Computed values

Within HSE06, Al5As4In2P3 (space group R3m, #160) ((0001) plane strained biaxially by -1%) is found to have a calculated band-gap energy of 1.5 eV.

ordered Zr0.5Ti1.5Mo3Cr (space group R3m, #160) (constrained to the Hf3ZrMo6Cr2 lattice) was studied in AM05, where its calculated band-gap energy equals 0.0 eV.

Within optB88-vdW, S3Se3SnTi2 (space group P3m1, #156) is found to have a calculated band-gap energy of 0.0 eV.

the silver mercury oxide Ag2HgO4 (space group I41/a, #88) was studied in HSE06, where its calculated band-gap energy equals 1.9 eV.